Computed values

compound  space group  method  result
CaPt5Ge2  Immm  r2SCAN  interband ε2 at 3 eV 11; interband ε2 at 5 eV 6.5
L10 CrPt  -  r2SCAN  DOS at the Fermi level (SOC included) 0.54 per eV per atom; E_coh (SOC) 4.78 eV/atom